## aluminum nitride, biaxially strained by +2% in the (0001) plane
PBE+D3(BJ) results
harmonic mean of the directional hole effective masses: 0.648 mₑ
E_strain: 11.24 meV per atom
average in-plane normal stress (+ tensile, − compressive): 8.472 GPa

## ordered CdS0.5Se0.5 (P-4m2)
GLLB-SC results
harmonic mean of the directional hole effective masses: 0.306 mₑ